According to DFT (r2SCAN), the (013) surface plane of Fe5Mn (Amm2, #38) has an E_surf of 2.05 J/m^2.
At the DFT (r2SCAN) level, the (10-10) surface of K6CoS4 (P63mc) shows an E_surf of 0.29 J/m^2.